DFT results

DFT (r2SCAN) predicts that the (01-12) face of trigonal RhPd5 (P-3m1, #164) has a surface energy σ of 1.60 J/m2.
r2SCAN+rVV10 gives the (331) face of cubic Li2RhBi (F-43m, #216) a surface energy σ of 0.93 J/m2.
DFT (r2SCAN) gives the (100) face of cubic Mn3SnC (Pm-3m, #221) a surface energy σ of 1.24 J/m2.
DFT (r2SCAN) predicts that the (11-20) face of hexagonal ThCo2Be3Al6 (P6/mmm, #191) (NSP calculation) has a surface energy σ of 1.63 J/m2.
DFT (r2SCAN) predicts that the (100) face of triclinic Ba24HgHf5O36 (P-1, #2) has a surface energy σ of 0.74 J/m2.
r2SCAN+U predicts that the (111) face of cubic Pt2In2O7 (Fd-3m, #227) (remark: may be polar) has a surface energy σ of 1.77 J/m2.
DFT (r2SCAN) predicts that the (013) surface of Zn(OH)Cl (Pbca) has a surface energy σ of 0.25 J/m2.
DFT (r2SCAN) gives the (101) face of orthorhombic KNa2Li6Sb3 (Immm, #71) a surface energy σ of 0.39 J/m2.
DFT (r2SCAN) gives the (100) face of monoclinic Zn5Ga16Sn3Sb24 (P2, #3) a surface energy σ of 0.56 J/m2.
DFT (r2SCAN) gives the (101) surface of AgAlTe2 (I-42d) a surface energy σ of 0.33 J/m2.
DFT (r2SCAN) predicts that the (111) face of orthorhombic TaWSi3P (Amm2, #38) has a surface energy σ of 1.58 J/m2.
DFT (r2SCAN) gives the (10-11) face of trigonal PaAlC2 (P3m1, #156) (remark: may be polar) a surface energy σ of 1.30 J/m2.
r2SCAN+rVV10 gives the (120) face of monoclinic Cs2AgH2I2F3 (C2, #5) a surface energy σ of 0.25 J/m2.
DFT (r2SCAN) gives the (110) face of monoclinic barium bismuthate (C2/m, #12) a surface energy σ of 0.65 J/m2.
r2SCAN+rVV10 gives the (10-11) face of trigonal GaCrS3 (P31c, #159) (remark: perhaps lowered by a distortion) a surface energy σ of 0.93 J/m2.
DFT-PBEsol predicts that the (310) face of cubic Mo3N4 (Pm-3m, #221) (remark: perhaps lowered by a distortion) has a surface energy σ of 1.15 J/m2.
r2SCAN+rVV10 gives the (100) face of monoclinic MnSbS2Br (C2/m, #12) a surface energy σ of 0.40 J/m2.
DFT (r2SCAN) predicts that the (210) face of cubic Ba4Sr3LaIr4Ta4O24 (P-43m, #215) has a surface energy σ of 1.13 J/m2.
DFT (r2SCAN) gives the (20-3) face of monoclinic Ti9O2N8 (C2/m, #12) a surface energy σ of 1.38 J/m2.
r2SCAN+rVV10 gives the (-111) face of triclinic Cs7Zn12InSe16 (P1, #1) (differently terminated) a surface energy σ of 0.38 J/m2.
DFT (r2SCAN) predicts that the (01-15) face of rhombohedral Hf2W3Re (R-3m, #166) has a surface energy σ of 3.29 J/m2.
DFT (r2SCAN) gives the (0001) surface of WRu7 (P-6m2) a surface energy σ of 2.78 J/m2.
r2SCAN+rVV10 gives the (112) surface of Li2CdSnSe4 (I-42m) a surface energy σ of 0.65 J/m2.
DFT (r2SCAN) predicts that the (112) surface of MgZnS2 (P-4m2) has a surface energy σ of 0.60 J/m2.
DFT (r2SCAN) predicts that the (001) face of monoclinic Pt3AlGeSi (P21/c, #14) has a surface energy σ of 1.58 J/m2.
DFT (r2SCAN) gives the (01-11) face of rhombohedral TlMg24Cd7PS31 (R3m, #160) (remark: may be polar) a surface energy σ of 0.81 J/m2.
DFT (r2SCAN) gives the (112) face of tetragonal SrMgHf2O6 (P42/nmc, #137) a surface energy σ of 1.72 J/m2.
DFT (r2SCAN) gives the (01-11) face of trigonal Pt3Ga2Si4 (P-3m1, #164) a surface energy σ of 1.00 J/m2.
DFT (r2SCAN) predicts that the (11-20) face of rhombohedral Ni4Al3Si5 (R3m, #160) (NSP calculation) has a surface energy σ of 1.73 J/m2.
DFT (r2SCAN) predicts that the (20-21) surface of Mg3Pt5Be (P-62m) has a surface energy σ of 1.66 J/m2.
DFT (r2SCAN) gives the (110) face of cubic Si27As4 (I-43m, #217) a surface energy σ of 1.46 J/m2.
DFT (r2SCAN) gives the (21-30) face of hexagonal TlLaO3 (P63cm, #185) a surface energy σ of 0.77 J/m2.